First-principles data

With PET-MAD-S 1.6 (machine-learned potential), we obtain for Mg4H7F (space group Amm2) (remark: without LO-TO splitting) a highest zone-center phonon of 1515 cm-1. With PET-OMat-S (machine-learned potential), we obtain for CoNiB2 (space group Pmn21) (remark: without LO-TO splitting) a highest zone-center phonon of 723 cm-1. With PBEsol, we obtain for Al₂GaN₄Y (space group P4̄2m) (remark: without LO-TO splitting) a highest zone-center phonon of 694 cm-1. Calculations on LuN₃Sc₂ (space group Immm) with MACE-MPA-0 (machine-learned potential) (remark: without LO-TO splitting) yield a highest zone-center phonon of 552 cm-1.